Computed values

[GGA-PBE] Fe2Ni (space group P-3m1), +1.5% biaxial strain in the (10-10) plane, other dimensions held: density of states N(E) averaged over approximately EF ± 0.2 eV = 1.216 states/eV per atom, average Fermi velocity = 2.667 10⁵ m/s, spin polarisation in the vicinity of the Fermi level = -58.92 %, largest local magnetic moment (spin contribution) = 2.492 μB
[r²SCAN] Mg2Zn (space group I4/mmm, tetragonal): density of states N(E) averaged over approximately EF ± 0.2 eV = 0.299 states/eV per atom, average Fermi velocity = 12.23 10⁵ m/s
[r²SCAN] FeCuB8 (space group C2/m): density of states N(E) averaged over approximately EF ± 0.2 eV = 0.190 states/eV per atom
[optB88-vdW] Nb2Co3Ag (space group R-3m, rhombohedral): density of states N(E) averaged over approximately EF ± 0.2 eV = 1.748 states/eV per atom, spin polarisation in the vicinity of the Fermi level = -20.47 %, largest local magnetic moment (spin contribution) = 1.147 μB
[r²SCAN+SOC] CuSbTe2 (space group R-3m, rhombohedral): density of states N(E) averaged over approximately EF ± 0.2 eV = 0.321 states/eV per atom, average Fermi velocity = 7.701 10⁵ m/s
[GGA-PBEsol] rock-salt YAs (space group Fm-3m): density of states N(E) averaged over approximately EF ± 0.2 eV = 0.117 states/eV per atom, directionally averaged bare plasma frequency = 2.556 eV, directionally averaged resistivity–mean free path product = 55.12 10⁻¹⁶ Ω m²
[GGA-PBEsol] AuCu3-type YSn3 (space group Pm-3m), on the lattice of YPb3 (remark: doubtful): density of states N(E) averaged over approximately EF ± 0.2 eV = 0.533 states/eV per atom, average Fermi velocity = 6.591 10⁵ m/s
[GGA-PBEsol] Fe3Zn (space group Fm-3m, cubic), at 5 GPa: density of states N(E) averaged over approximately EF ± 0.2 eV = 1.046 states/eV per atom, average Fermi velocity = 2.012 10⁵ m/s, spin polarisation in the vicinity of the Fermi level = -56.16 %, largest local magnetic moment (spin contribution) = 2.255 μB
[LDA] L12 LaSn3 (remark: doubtful): density of states N(E) averaged over approximately EF ± 0.2 eV = 0.579 states/eV per atom, average Fermi velocity = 6.321 10⁵ m/s
[GGA-PBE] FeCoSi4 (space group R-3m, rhombohedral), +1.2% uniaxial strain along [1-100]: density of states N(E) averaged over approximately EF ± 0.2 eV = 0.589 states/eV per atom
[GGA-PBE] Cu5NiSn2 (space group Pmm2, orthorhombic), -0.8% uniaxial strain along [010]: density of states N(E) averaged over approximately EF ± 0.2 eV = 0.345 states/eV per atom, elastic strain energy = 0.427 meV per atom, σ_uniaxial (tensile > 0) = -1.216 GPa
[WC] La2WS6 (space group R-3, rhombohedral), at 4.5 GPa (remark: doubtful): density of states N(E) averaged over approximately EF ± 0.2 eV = 0.233 states/eV per atom